Simulation summary

Pt2Cu7 (space group Immm, No. 71) by DFT (r2SCAN) -> B0 182 GPa